When vanadium substituting for W in tetragonal ordered W₀.₅Mo₀.₅GeSi [P4mm, #99] (1 in every 4 substituted) is calculated with PBEsol, the density of states within about 0.4 eV of the Fermi level is 0.243 states/eV per atom.
We ran r²SCAN on a neutral vacancy on the Ba sublattice in tetragonal BaPtSi₃ [I4mm, #107] (25-atom supercell) and found that its density of states within about 0.4 eV of the Fermi level is 0.337 states/eV per atom.
When tetragonal LaPb₃ [P4/mmm, #123] (ε_biaxial = +1%, strain plane (001)) is calculated with LDA, the density of states within about 0.4 eV of the Fermi level is 0.624 states/eV per atom.
We ran r²SCAN on Sb substituting for Sn in tetragonal SrSnP [P4/nmm, #129] (doped with 25% antimony) (remark: doubtful) and found that its density of states within about 0.4 eV of the Fermi level is 0.254 states/eV per atom.
When monoclinic ordered Zr₀.₅Ti₀.₅Se₀.₅Te₁.₅ [Pm, #6] is calculated with LDA, the density of states within about 0.4 eV of the Fermi level is 0.398 states/eV per atom.
When a neutral vacancy on the W sublattice (site 3 of 4) in monoclinic VW₄Ge₃Si₇ [Cm, #8] (30-atom supercell) is calculated with PBEsol (remark: doubtful: the average over energy may be far from the value at the Fermi level itself, and can even change the other way), the density of states within about 0.4 eV of the Fermi level is 0.279 states/eV per atom.
When a two-dimensional (2D) nanosheet of ZrTaSnSe₄S₂ is calculated with r²SCAN, the density of states within about 0.4 eV of the Fermi level is 0.250 states/eV per atom.
When Fe substituting for Co in trigonal CoAgCu₂ [P3m1, #156] (doped with 11.1% iron) is calculated with r²SCAN, the density of states within about 0.4 eV of the Fermi level is 0.450 states/eV per atom, the spin polarisation near the Fermi level is -36.49 %, the net spin moment of the cell is 18.01 μB and the largest spin moment on one atom is 3.156 μB.
We ran PBEsol on orthorhombic IrPtSi₂(100) [Pmn2₁, #31] (film 7.1 angstroms in thickness) and found that its density of states within about 0.4 eV of the Fermi level is 0.444 states/eV per atom.
When Ir substituting for Ru in cubic LiCrRu₂ [Fm3̄m, #225] (1 in every 16 substituted) is calculated with WC, the density of states within about 0.4 eV of the Fermi level is 0.767 states/eV per atom.
We ran PBEsol on neutral antisite Au on the Pt sublattice (next to 12 Pt) in cubic Pt₇Au [Fm3̄m, #225] (32-atom supercell) and found that its density of states within about 0.4 eV of the Fermi level is 1.224 states/eV per atom.
When triclinic ordered TaWSe₃.₅Te₀.₅ [P1, #1] is calculated with r²SCAN+D3(BJ), the density of states within about 0.4 eV of the Fermi level is 0.444 states/eV per atom.
When HfZrC2 [R-3m] is calculated with r²SCAN+rVV10 (remark: doubtful: the k-mesh, or the interpolation on it, may be too coarse), the density of states within about 0.4 eV of the Fermi level is 0.079 states/eV per atom.
We ran r²SCAN+rVV10+SOC on trigonal WNbS₂Te₂ [P3m1, #156] (remark: doubtful: the average over energy may be far from the value at the Fermi level itself, and can even change the other way) and found that its density of states within about 0.4 eV of the Fermi level is 0.427 states/eV per atom.
When a neutral La vacancy in La2Al2I [P63/mmc] (40-atom cell) is calculated with r²SCAN, the density of states within about 0.4 eV of the Fermi level is 0.451 states/eV per atom.
We ran PBEsol on HfTaSi2 [R-3m] and found that its density of states within about 0.4 eV of the Fermi level is 0.484 states/eV per atom.
We ran r²SCAN+D3(BJ) on Cu substituting for Au in fluorite-type AuAl₂ (1 in every 16 substituted) (remark: doubtful) and found that its density of states within about 0.4 eV of the Fermi level is 0.319 states/eV per atom.
We ran r²SCAN on Pt2Al3 [P-3m1] and found that its density of states within about 0.4 eV of the Fermi level is 0.178 states/eV per atom.
We ran LDA on cubic PtAl₃ [Pm3̄m, #221] and found that its density of states within about 0.4 eV of the Fermi level is 0.427 states/eV per atom.
When V substituting for Ti (site 2 of 2) in NbTi3O8 [Cmmm] (1 in 6) is calculated with r²SCAN, the density of states within about 0.4 eV of the Fermi level is 0.326 states/eV per atom, the spin polarisation near the Fermi level is 36.09 %, the net spin moment of the cell is 2.984 μB and the largest spin moment on one atom is 2.077 μB.
When neutral antisite Re on the Mo sublattice (site 1 of 2) in orthorhombic WMo₂ReS₈ [Pmm2, #25] (24-atom supercell) is calculated with PBE+D3(BJ), the density of states within about 0.4 eV of the Fermi level is 0.225 states/eV per atom.
When Hf substituting for Ta in θ-TaN (1 in every 18 substituted) is calculated with PBEsol (remark: doubtful), the density of states within about 0.4 eV of the Fermi level is 0.143 states/eV per atom.
When a neutral vacancy on the N sublattice in rhombohedral InGaNSb [R3m, #160] (28-atom supercell) is calculated with PBEsol, the density of states within about 0.4 eV of the Fermi level is 0.214 states/eV per atom.
When orthorhombic Si₆C₅Ge [Pmm2, #25] is calculated with PBEsol, the density of states within about 0.4 eV of the Fermi level is 0.078 states/eV per atom.
When Mn substituting for Co in orthorhombic Mo₃CoB₃ [Cmcm, #63] (1 in every 6 substituted) is calculated with PBEsol, the density of states within about 0.4 eV of the Fermi level is 0.504 states/eV per atom, the spin polarisation near the Fermi level is -2.28 %, the net spin moment of the cell is 1.158 μB and the largest spin moment on one atom is 0.645 μB.
When Al substituting for Si (site 5 of 5) in monoclinic SiC [Cm, #8] (1 in every 15 substituted) is calculated with LDA, the density of states within about 0.4 eV of the Fermi level is 0.065 states/eV per atom.
We ran optB86b-vdW on O substituting for C in Na5C3N6 [Im-3m] (1 in 6) (remark: doubtful) and found that its density of states within about 0.4 eV of the Fermi level is 0.333 states/eV per atom.
We ran PBE+D3(BJ) on neutral antisite Te on the Se sublattice in hexagonal VSeTe [P6̄m2, #187] (24-atom supercell) and found that its density of states within about 0.4 eV of the Fermi level is 0.641 states/eV per atom, its spin polarisation near the Fermi level is -21.80 %, its net spin moment of the cell is 6.403 μB and its largest spin moment on one atom is 0.851 μB.
We ran PBEsol on Ge substituting for P (site 1 of 4) in triclinic PtSn₃P₂ [P1, #1] (doped with 25% germanium) and found that its density of states within about 0.4 eV of the Fermi level is 0.298 states/eV per atom.
We ran r²SCAN on Al substituting for Si in hexagonal Zr₂Mo₂C₃Si [P6₃mc, #186] (doped with 25% aluminum) and found that its density of states within about 0.4 eV of the Fermi level is 0.348 states/eV per atom.
When the neutral H interstitial in hexagonal Ti₆AlSiC₄ [P6̄m2, #187] (48-atom supercell) is calculated with PBEsol, the density of states within about 0.4 eV of the Fermi level is 0.307 states/eV per atom.
When rhombohedral Hf₂Zr₂CN₂ [R3m, #160] is calculated with PBEsol, the density of states within about 0.4 eV of the Fermi level is 0.434 states/eV per atom.